Computed values

When BePr3PSe4 (P-43m) is calculated with PET-OMat-S (machine-learned potential), the formation energy from the elements is -1.37 eV per atom.
We ran DFT (LDA) on NaAuSe (P4/nmm) and found that its calculated band gap is 0.00 eV.